Computed values

Within r2SCAN, Rb$_2$NbBr$_2$I$_4$ (space group C2/m) (under uniaxial strain of +0.5% in the [100] direction) is found to have an a-axis lattice constant of 10.48 Å, a lattice constant b of 11.76 Å, a c-axis lattice parameter of 7.774 Å, a ρ of 4.365 g/cm^3, a ⟨d$_{NN}$⟩ of 2.916 Å and a shortest center-to-vertex distance in the Nb coordination polyhedron of 2.547 Å.